r2SCAN+rVV10 gives the etch step SF4(g) → F (on 1 Si) + SF3 (on 1 Si) (SF4 breaking its S-F bond) on clean Si(100)-p(2×2) with asymmetric dimers (in-plane cell area of 1.18 nm²) a zero-point correction to the adsorption energy before reaction of 0.02 eV and a zero-point correction to the reaction energy (from the separated reactants to the product) of 0.01 eV.
r2SCAN+rVV10 predicts that the reaction O-InMe2* + H → O-InMe(CH2)* + H2 (hydrogen abstraction by a radical; following O-H* + InMe3 → O-InMe2* + CH4; the grafted In is bonded to one O and one OH of the surface) on SiO$_{2}$(101) (α-cristobalite, 4.9 single silanols/nm²) (simulation cell of area 1.63 nm²) (remark: no other adsorption site was searched) has a zero-point correction to the adsorption energy before reaction of 0.00 eV.